{"formula": "ZnInGaO4", "sg": "#160", "case": "Cr_{In}, 1 × 10²⁰ neutral defects per cm³, each with 3 unpaired electrons, ordered configuration, averaged over crystal directions", "xc": "PBEsol (partly with r2SCAN force constants) + T-matrix and Boltzmann transport", "remark": "the same calculation in r2SCAN missed its lab check; leaves out scattering by the defect's spin or reorientation; the real, disordered material conducts heat much less well", "phonon thermal conductivity at 300 K with mean free paths limited to 20 nm by boundary scattering [W/mK]": 5.13, "phonon thermal conductivity at 300 K with mean free paths limited to 100 nm by boundary scattering [W/mK]": 9.06, "phonon thermal conductivity at 300 K with mean free paths limited to 1000 nm by boundary scattering [W/mK]": 15.4}